Calculated properties

aluminium tetraoxycarbide (Cmc21), substitutional Pb impurity at the Al site (PbAl) (site 3 of 3), 3.12% Pb
functional: DD-r2SCANH
remark: doubtful
computed widest gap near the Fermi level: 3.304 eV

Sn4GeSi3 (Amm2), neutral Ge-on-Si antisite (next to 2 Si and 2 Sn), 32-atom cell, from the pure elements
functional: PET-MAD-S 1.6+D3(BJ) (machine-learned potential)
formation energy: -0.14 eV